DFT results

At the DFT-r2SCAN level, LiCu3S3 [R3m] shows an E_form of -0.46 eV atom⁻¹. According to DFT-PBEsol, monoclinic Ba3Ga3N5 [C2/c, #15] has an E_form of -0.63 eV atom⁻¹. At the DFT-r2SCAN level, monoclinic SrAg2In3 [C2/m, #12] shows an E_form of -0.32 eV atom⁻¹. According to DFT-HSE06, orthorhombic CaMg28ZnCr2O32 [Fmmm, #69] has an E_form of -2.67 eV atom⁻¹.